Ti2AlO4 (Fd-3m)
functional: r²SCAN+U
crystallographic density Dx: 4.20 g/cm³
energy relative to the most stable decomposition products: 12 meV atom⁻¹

Lu2Ba2O5 (Pbam)
functional: r²SCAN
compression modulus: 95 GPa

AlMgSc3 (Cmcm)
functional: r²SCAN+rVV10
energy relative to the most stable decomposition products: 23 meV atom⁻¹
DOS at EF: 0.83 per eV per atom

L12 Al3Lu, (211) facet
functional: r²SCAN
vacuum work function: 3.90 eV